At the CHGNet 0.3.0 (machine-learned potential) level, trigonal Rb3ErV2O8 [P-3m1] ((11-20) in-plane biaxial strain of -1.2%) (remark: not the ground state) shows a volume of 18.0 Å³/atom. At the r²SCAN level, orthorhombic In6AsSb5 [Pmmm] shows a unit cell dimension a of 3.922 angstrom, a lattice parameter b of 7.964 angstrom, a c lattice constant of 10.19 angstrom, a density of 7.159 g/cm³ and a mean nearest-neighbour distance of 3.108 angstrom. At the PBEsol+SOC level, C12H36Cl12O6S6Tc3 [P-1] (at 3 GPa) shows a total magnetic moment per atom of 0.12 μ_B/atom. According to r²SCAN+D3(BJ), C7H3ClN2O2 [P-1] (at 6 GPa) has a longest N bond length in the first coordination shell of 1.224 angstrom and a relative change in volume ΔV/V_0 of -20.55 %. According to WC, orthorhombic Y4CoCuS2 [Amm2] ((001) in-plane biaxial strain of +3%) has a volume of 21.2 Å³/atom. At the GGA-PBEsol level, AuCu7 [Fm-3m] shows a volume of 12.2 Å³/atom. At the r²SCAN+SOC level, trigonal Cs2NaVI6 [P-3m1] shows an electronic density of states near the Fermi level (within about 0.2 eV) of 0.561 states/eV per atom, a maximum site-projected spin moment of 2.068 μ_B and a largest magnitude of the atomic orbital moment μ_L of 0.130 μ_B. According to GGA-PBEsol, tetragonal CuCd2ScTe4 [I-42m] has an orientationally averaged effective hole mass (harmonic average) of 1.887 m_e, a modulus of rigidity (Hill average) of 11.08 GPa, a polycrystalline Young's modulus (Hill) of 30.82 GPa, an elastic constant C11 of 58.23 GPa and an elastic constant C12 of 42.78 GPa. According to WC, rhombohedral GaCoF6 [R-3] has a spin polarisation of the electronic states near the Fermi level of -99.99 % and a maximum site-projected spin moment of 3.075 μ_B. According to PET-MAD-S 1.6 (machine-learned potential), tetragonal SnCd3Se4 [I4/mmm] ((001) in-plane biaxial strain of -2%) has a volume of 23.3 Å³/atom. According to MACE-MPA-0 (machine-learned potential), tetragonal MnNi5Ga4 [P4/mmm] has a formation energy of -0.33 eV/atom. At the r²SCAN+rVV10 level, rhombohedral In3Ga2AsSb4 [R3m] ((0001) in-plane biaxial strain of +1%) shows a volume of 31.4 Å³/atom. At the r²SCAN level, Co3Pt3Cu [Cm] (+4.5% shear strain between [001] and [010]) shows a total magnetic moment per atom of 0.97 μ_B/atom. According to SevenNet-0 (machine-learned potential), tetragonal TaTiCo6 [I4mm] has a formation energy of -0.26 eV/atom. At the PBEsol+DMFT level, alpha-molybdenum diboride ((11-20) in-plane biaxial strain of -3%) shows a max. long-lived d moment (PM state) of 0.144 μ_B, a largest instantaneous d-shell magnetic moment of 1.734 μ_B and a QP mass enhancement of 1.121. According to HSE, monoclinic Ru2As3P [Pm] ((001) in-plane biaxial strain of -1.2%) has a calculated lowest direct bandgap of 1.656 eV, an elastic strain energy of 6.583 meV atom⁻¹ and an average in-plane normal stress (+ tensile, − compressive) of -5.412 GPa.